DFT results

| Formula | System | Method | Result |
|---|---|---|---|
| 1st intermediate of aq. Ga-Sb cleavage by HBr (GaCl₂(H₂O)-SbH₂, cluster model for GaSb) | 3 further explicit waters, etchant at 1 mol/L, its parts already together, a path on which the metal first binds the new group; at this point: with the bond whole and a new group other than water on the metal | B3LYP-D4/C-PCM | Ga–Sb distance to the leaving group 2.638 Å; internuclear separation R(Ga–Br) of the new bond 2.422 Å; angle subtended at the central atom by the added group and the leaving group 118 degrees |
| TS1 for Ga–Sb cleavage by HF in the GaSb cluster model GaCl₂(H₂O)-SbH₂ in aqueous solution | 3 further explicit waters, etchant at 1 mol/L, a path on which the metal first binds the new group; at this point: Ga-F forms and H transfer | B3LYP-D4/C-PCM | Ga–Sb distance to the leaving group 2.646 Å; magnitude of the imaginary wavenumber 143 cm-1; interatomic distance r(Ga-F) for the developing bond 2.187 Å; angle between the forming bond and the leaving-group bond 90 degrees |
| second transition state in the aqueous oxidation of the Ga-Sb bond of GaCl2(H2O)-SbH2 (a cluster model of GaSb) by H2O2 | 3 further explicit waters, etchant at 1 mol/L, multistep oxidation; at this point: Ga-O forms and Ga-Sb breaks | B3LYP-D4/C-PCM | Ga–Sb distance to the leaving group 2.765 Å; magnitude of the imaginary wavenumber 82 cm-1; interatomic distance r(Ga-O) for the developing bond 2.967 Å; angle between the forming bond and the leaving-group bond 176 degrees |
| transition state in the aqueous cleavage of the Ga-Sb bond of GaCl2(H2O)-SbH2 (a cluster model of GaSb) by H3PO4 | 3 further explicit waters, etchant at 1 mol/L, direct path with no adduct; at this point: Ga-O forms, Ga-Sb breaks and 2 H transfers | B3LYP-D4/C-PCM | Ga–Sb distance to the leaving group 2.652 Å; magnitude of the imaginary wavenumber 954 cm-1; interatomic distance r(Ga-O) for the developing bond 2.037 Å; angle between the forming bond and the leaving-group bond 90 degrees |
| second intermediate in the aqueous oxidation of the Ga-Sb bond of GaCl2(H2O)-SbH2 (a cluster model of GaSb) by Br2 | 3 further explicit waters, etchant at 1 mol/L, multistep oxidation; at this point: with the bond whole and no new group other than water on the metal after the oxidant has split | B3LYP-D4/C-PCM | Ga–Sb distance to the leaving group 2.697 Å |
| TS1 for Ga–Sb cleavage by HF in the GaSb cluster model Ga(OH)₂(H₂O)-SbH₂ in aqueous solution | 3 further explicit waters, etchant at 1 mol/L, a path on which the metal first binds the new group; at this point: Ga-F forms, Ga-O breaks and 3 H transfers | B3LYP-D4/C-PCM | Ga–Sb distance to the leaving group 2.630 Å; magnitude of the imaginary wavenumber 86 cm-1; interatomic distance r(Ga-F) for the developing bond 2.269 Å; angle between the forming bond and the leaving-group bond 89 degrees |
| the second transition state in the aqueous cleavage of the Ga-Sb bond of Ga(OH)2(H2O)-SbH2 (a cluster model of GaSb) by OH⁻ | 3 further explicit waters, etchant at 1 mol/L, hydrolysis; at this point: H transfer | B3LYP-D4/C-PCM | Ga–Sb distance to the leaving group 4.208 Å; magnitude of the imaginary wavenumber 1286 cm-1 |